Computed values

1. ruthenium palladium silicide RuPdSi2 (P21), (001) surface, 4.7 Å thick film: PET-OMAD-S (machine-learned potential) surface energy 1.37 J/m2
2. lead tin selenide Pb2SnSe3 (Immm), (100) surface, 4.3 Å thick film: r2SCAN+rVV10 (remark: doubtful: it includes the strain energy of another functional's geometry) surface energy 0.32 J/m2
3. cesium vanadium bromide CsVBr3 (P63/mmc), (11-20) surface, 14.9 Å thick film: SevenNet-l3i5 (machine-learned potential) (remark: not the ground state) surface energy 0.07 J/m2
4. tantalum niobium antimonide TaNbSb2 (Imm2), (010) surface, 7.5 Å thick film: r2SCAN (remark: doubtful: it includes the strain energy of another functional's geometry) surface energy 1.75 J/m2
5. RuCoGa2 (P4/mmm), (110) surface, 6.2 Å film: LDA surface energy 2.00 J/m2
6. monoclinic CoGe (110), 7.1 Å thick film: RPBE (remark: doubtful: it includes the strain energy of another functional's geometry) surface energy 1.34 J/m2
7. barium lanthanum niobium oxide Ba2LaNbO6 (C2/m), (010) surface, 6.1 Å thick film: SevenNet-l3i5+D3(BJ) (machine-learned potential) surface energy 1.04 J/m2
8. L10 NiPt (P4/mmm), (110) surface, 5.7 Å film: vdW-DF-C09 (remark: doubtful: it includes the strain energy of another functional's geometry) surface energy 2.90 J/m2
9. HfTiGeSi3 (C2), (100) surface, 4.3 Å film: SevenNet-l3i5 (machine-learned potential) surface energy 1.48 J/m2
10. 1T-LiTiS2 (10-10), 8.8 Å thick film: PBEsol surface energy 0.69 J/m2
11. intermetallic Ru2FePb (110) (Fm-3m), 11.0 Å thick film: r2SCAN (remark: doubtful) surface energy 1.59 J/m2
12. intermetallic AgInSn (010) (Amm2), 8.7 Å thick film: PBEsol surface energy 0.62 J/m2
13. lanthanum iron silicide LaFeSi (P4/nmm), (100) surface, 6.1 Å thick film: PBE (remark: doubtful: it includes the strain energy of another functional's geometry) surface energy 1.43 J/m2
14. Mo (001) (Im-3m), 11.0 Å thick film: PBEsol surface energy 3.61 J/m2 [expt.: Mo (bcc, Im-3m): mean surface energy 2.2 J/m²]
15. AuAg2 (P-3m1), (10-11) surface, 12.0 Å film: PBEsol surface energy 1.20 J/m2
16. TiSiO4 (010) (Cmmm), 6.4 Å thick film: LDA (remark: doubtful: it includes the strain energy of another functional's geometry) surface energy 1.15 J/m2